First-principles data

* TiZn2 (#194), uniaxial strain ε = -1.5% along [11-20]: DFT (PBE) average lateral strain 0.352 %
* Rb3K3Au2O2 (#115), uniaxial strain ε = +1.2% along [110]: DFT (PBE) average lateral strain -0.316 %